[ωB97M-V//ωB97X-D3(BJ)] electron-attachment-induced CH3 loss from gas-phase CF3OCH3 giving CF3O⁻, parent molecule: methyl trifluoromethyl ether (remark: not checked against measurements): 0 K thermochemical threshold energy = -0.34 eV
[r2SCAN-D4/SMD//B3LYP-D4] the aqueous cleavage of the Si-N bond of SiH(NH2)2-NHSiH3 (a cluster model of hydrogen-rich nitride or polysilazane) by F⁻, 3 further explicit waters, etchant at 1 mol/L, associative path (remark: this method missed its lab check): free energy of the product complex with respect to the isolated reactants at 25 °C = -8.4 kJ/mol
[transition-state theory on rev-vdW-DF2//r2SCAN+rVV10] bare (100) face of copper, reaction HfCl4 → HfCl3* + Cl* at a full inhibitor layer of (dimethylamino)trimethylsilane (bound by SiMe3(NMe2) → SiC5H14N* + ½ H2; 2.0 per nm²), less one molecule per cell,, 1.01 nm² surface unit cell, gas-phase pressure of 10 Pa (remark: not checked against measurements; the product can fall back, so it assumes a further step that takes 1 s; with estimated vibrations): log10 of the site-normalised net rate (s⁻¹) at 150 °C, parallel reactions not considered = -2.9, log10 of the site-normalised net rate (s⁻¹) at 250 °C, parallel reactions not considered = -2.8, log10 of the site-normalised net rate (s⁻¹) at 350 °C, parallel reactions not considered = -4.1
[ωB97M-V//ωB97X-D3(BJ)] gaseous HfCl⁻, anion of: hafnium monochloride: lowest-energy spin multiplicity = 3
[PBEsol ΔSCF on r2SCAN geometries] W(110)/amorphous Al2O3/W(110) stack, Al atom (bonded to 4 O at 1.77 to 1.85 Å; 3.6 Å into the amorphous Al2O3 from the electrode's outer plane) in a stack (remark: atoms' shifts narrowly missed their lab check; one small model of the interface; the stack has a lower, rebuilt form; the shift's zero is unsure by a few tenths of an eV; the frozen core made Al's shifts 12% off in test molecules): Al 2p CLS vs. mean BE in a-Al2O3 at 3–5.5 Å from the metal = 0.25 eV, Al 2p binding energy shift due to initial-state effects, relative to the mean over Al atoms in the amorphous Al2O3 lying 3 to 5.5 Å from the metal = 0.24 eV, final-state contribution to the Al 2p core-level shift relative to the mean line in amorphous Al2O3 3 to 5.5 Å from the metal = 0.01 eV
[DFT-r2SCAN] amorphous InGaZnO4 of low density (4.75 g/cm³), O atom (bonded to 2 In and 1 Ga at 1.86 to 2.09 Å), defect-free, quenched sample 2 (remark: such values missed their lab check; a learned potential made the glass): ¹⁷O NMR quadrupolar coupling parameter C_Q = 4.35 MHz, EFG tensor asymmetry = 0.37
[r2SCAN+rVV10] held-flat layered hexagonal Ga0.75Sc0.25N with 6.25% O substituting on the anion sublattice and 2.08% charge-compensating vacancies on the cation sublattice, cell and ions relaxed to zero stress, single Ga35Sc12N45O3 SQS cell: CN_eff(O) = 3.2, average bond distance of O to its bonded neighbors = 2.008 Å
[r2SCAN ΔSCF] In-Ga-Zn oxide (amorphous, 1:4:1 metal atomic ratio), In atom (with a share of the trapped electrons; neighbours O at 2.08, 2.16, 2.35 and 2.42 Å; nearest metal Ga at 2.67 Å; 1.68 Å from the defect) at an O vacancy (charge 0; the missing O was bonded to 1 In and 1 Ga; nearest metals Ga at 1.6 Å, In at 1.7 Å, Ga at 2.8 Å, Zn at 3.0 Å and Ga at 3.7 Å) (remark: not checked against measurements; a learned potential made the glass): XPS chemical shift ΔEb of the In 3d level relative to its mean in the defect-free film = -0.28 eV
[scalar-relativistic Hartree-Fock] isolated Cr⁰–Zr⁰ atom pair, head-on approach along the lowest potential curve found, at the stated c.m. energy (remark: not checked against measurements): minimum interatomic separation R_min in a collision at 3 eV = 1.963 Å, minimum interatomic separation R_min in a collision at 10 eV = 1.580 Å, minimum interatomic separation R_min in a collision at 30 eV = 1.292 Å, minimum interatomic separation R_min in a collision at 100 eV = 1.019 Å, minimum interatomic separation R_min in a collision at 300 eV = 0.804 Å, minimum interatomic separation R_min in a collision at 1000 eV = 0.583 Å
[ωB97M-V/SMD//B3LYP-D4 with no outer waters] the aqueous conversion of [Sn(C2H4NO2)(H2O)2]⁺ (distorted seesaw, singlet, ligand bound by 1 amine N and 1 carboxyl O) to [Sn(C2H5NO2)(OH)(H2O)2]⁺ (seesaw, singlet, ligand bound by 1 carboxyl O, protonated at amine N), balanced by liquid water; ligand, in any protonation state: glycinate (remark: not checked against measurements): standard Gibbs free energy change at 25 °C = 12.3 kJ/mol
[r2SCAN + Landauer transport] O interstitial at the asymmetric 86° (8 -9 1 5)/(4 -3 -1 -15) grain boundary in hcp Ru, site 74 of 143, sorted from most to least stable with an ML potential, 0.97 solute atoms nm⁻² (remark: this method missed its lab check on pure metals' clean boundaries): RA_doped − RA_clean = 0.031 fΩ m², resistance-area product = 0.845 fΩ m², 1 − T̄ for electrons incident from the (8 -9 1 5) grain (T̄ = mean transmission probability) = 55.2 %, 1 − T̄ for electrons incident from the (4 -3 -1 -15) grain (T̄ = mean transmission probability) = 61.0 %, area-normalized Landauer conductance = 0.6874 ×10¹⁵ S/m²
[RPBE on rescaled rev-vdW-DF2 geometries] one S solute atom at a substitutional site 2.0 Å under the FM Ni(111) surface (remark: the same calculation in rev-vdW-DF2 missed its lab check on pure metals): reaction energy for replacing one Ni with S, consuming H2S(g) and forming H2(g) and ferromagnetic Ni(s) = 0.97 eV, solute segregation energy (zero at the corresponding site 4.0 Å deep, negative where this site is more stable) = 0.02 eV
[DFT-r2SCAN] In-Ga-Zn oxide (amorphous, 1:1:2 metal atomic ratio), O atom (bonded to 2 In and 2 Ga; 2.79 Å from the defect) at an O vacancy (charge 0; the missing O was bonded to 1 Ga and 3 Zn; nearest metals Ga at 1.4 Å, Zn at 1.7 Å, Zn at 2.0 Å, Zn at 2.2 Å and In at 2.9 Å) (remark: not checked against measurements; a learned potential made the glass; with the core hole its sign may differ): initial-state O 1s binding energy relative to the average for oxygen in the defect-free film = 0.36 eV, change in the atom's initial-state O 1s binding energy on introducing the defect = -0.17 eV
[DFT-PBEsol] amorphous SiO2 surface with 4.1 OH groups per nm², band of the rock of CH3 bonded to Si (the 2nd highest in wavenumber of 3 such; one mode per cell) at the reacting site after the step O-H* + SiMe3(NMe2) → O-SiMe2(NMe2)* + CH4, in-plane cell area of 1.5 nm² (remark: such values missed their lab check in r2SCAN+rVV10; one small patch, and a learned potential made the glass; the product may have lower forms): harmonic normal-mode frequency = 715 1/cm
[PBEsol ΔSCF on HSE06 geometries] Al2O3 on Al0.25Ga0.75N(0001), Al atom (bonded to 3 N at 1.88 to 1.91 Å; 1.9 Å from the defect's centre; 6.0 Å into the Al0.25Ga0.75N from the interface at the Ga face (0001) of Al0.25Ga0.75N) at an N vacancy (charge 0; spin moment 1 μB; 6.1 Å into the Al0.25Ga0.75N from the interface at the N face (000-1) of Al0.25Ga0.75N) in a stack (remark: atoms' shifts narrowly missed their lab check; one small model of the interface; the glass has partly ordered; the mean of any spin-split line; includes a move of the unpaired electrons, which photoemission may not show; the frozen core made Al's shifts 12% off in test molecules): defect-induced shift in the Al 2p binding energy of the same atom = 0.18 eV
[RPBE ΔSCF on r2SCAN+rVV10 geometries] adsorbate-free W (110) facet, surface W atom (bonded to 10 W, and to 2 Si of the adsorbate; level with the adsorbate-free surface's top heavy atom) beside reacted Si2Cl6 (split into ClSi (on W), Cl2Si (on W) and 3 × Cl (on W)), at a coverage of 0.88/nm² (remark: its lab check passed, but had no case like this; other products may be lower): tungsten 4f7/2 electron binding energy below the Fermi level after calibration against a single experimental peak = 30.98 eV, ΔBE(W 4f7/2) vs. the substrate peak = -0.41 eV